Calculated properties

bare rutile TiO2(110), ordered monolayer of the carboxylic acid C7HF5O2 (R-COOH → RCOO* + H*, R = pentafluorophenyl, H* on a surface anion), 2.61 molecules per nm², 1 per cell by rev-vdW-DF2 (remark: sensitive to the slab's thickness) → mean number of bonds to the surface 2 per molecule, mean bond length from the molecule's O to the surface's Ti 2.09 Å
uncoated NiAl(110) substrate, ordered monolayer of the thiol C7H8S (R-SH → RS* + ½ H2, R = benzyl), molecular coverage 4.33 nm⁻², 2 per periodic cell by rev-vdW-DF2 → mean number of bonds to the surface 2.5 per molecule, mean bond length from the molecule's S to the surface's Ni 2.31 Å, mean bond length from the molecule's S to the surface's Al 2.38 Å
uncoated MgO(100) substrate, ordered monolayer of the sulfonic acid C6H6O3S (R-SO3H → RSO3* + H*, R = phenyl, H* on a surface anion), molecular coverage 3.79 nm⁻², 2 per periodic cell by rev-vdW-DF2 → mean number of bonds to the surface 2.5 per molecule, mean bond length from the molecule's O to the surface's Mg 2.17 Å
bare monoclinic HfO<sub>2</sub>(001) substrate, ordered monolayer of the phosphonic acid C6H2F5O3P (R-PO(OH)2 → RPO3H* + H*, R = pentafluorophenyl, H* on a surface anion), molecular coverage 3.79 nm⁻², 2 per periodic cell by rev-vdW-DF2 (remark: protons moved, so the layer isn't quite the equation's product; includes a rearrangement of the surface) → mean number of bonds to the surface 4 per molecule, mean bond length from the molecule's O to the surface's Hf 2.29 Å
uncoated Cu<sub>2</sub>O(111) substrate, ordered monolayer of the carboxylic acid C8H8O2 (R-COOH → RCOO* + H*, R = benzyl, H* on a surface anion), molecular coverage 4.84 nm⁻², 3 per periodic cell by rev-vdW-DF2 (remark: a non-stoichiometric surface may be more stable; not every molecule is bonded to the surface; protons moved, so the layer isn't quite the equation's product; includes a rearrangement of the surface) → mean number of bonds to the surface 0.67 per molecule, mean bond length from the molecule's O to the surface's Cu 1.87 Å
clean Rh(111), ordered monolayer of the carboxylic acid C7HF5O2 (R-COOH → RCOO* + ½ H2, R = pentafluorophenyl), molecular coverage 4.02 nm⁻², 2 per periodic cell by rev-vdW-DF2 → mean number of bonds to the surface 2 per molecule, mean bond length from the molecule's O to the surface's Rh 2.08 Å
unpassivated (010) face of β-Ga<sub>2</sub>O<sub>3</sub>, ordered monolayer of the thiol C6H6S (R-SH → RS* + H*, R = phenyl, H* on a surface anion), molecular coverage 2.91 nm⁻², 2 per periodic cell by rev-vdW-DF2 → mean number of bonds to the surface 1.5 per molecule, mean bond length from the molecule's S to the surface's Ga 2.35 Å
bare tetragonal SrTiO3(001), TiO2-ended, ordered monolayer of the thiol C6H6S (R-SH → RS* + H*, R = phenyl, H* on a surface anion), molecular coverage 2.2 nm⁻², 2 per periodic cell by rev-vdW-DF2 → mean number of bonds to the surface 1.5 per molecule, mean bond length from the molecule's S to the surface's Ti 2.41 Å, bond length from the molecule's C to the surface's Ti 2.85 Å
clean Ir(111), ordered monolayer of C6H6O (R-OH → RO* + ½ H2, R = phenyl), molecular coverage 4.49 nm⁻², 2 per periodic cell by rev-vdW-DF2 → mean number of bonds to the surface 1.5 per molecule, mean bond length from the molecule's O to the surface's Ir 2.06 Å, bond length from the molecule's C to the surface's Ir 2.25 Å
uncoated GaN(10-10) substrate, ordered monolayer of the carboxylic acid C3H6O2 (R-COOH → RCOO* + H*, R = ethyl, H* on a surface anion), molecular coverage 4.06 nm⁻², 2 per periodic cell by rev-vdW-DF2 → mean number of bonds to the surface 1.5 per molecule, mean bond length from the molecule's O to the surface's Ga 1.95 Å
uncoated RuO<sub>2</sub>(110) substrate, ordered monolayer of the amine C6H7N (R-NH2 → RNH2*, R = phenyl), molecular coverage 5.1 nm⁻², 2 per periodic cell by rev-vdW-DF2 (remark: r2SCAN+rVV10's magnetism here may be an artefact; without spin, though the layer may be magnetic) → mean number of bonds to the surface 1 per molecule, mean bond length from the molecule's N to the surface's Ru 2.25 Å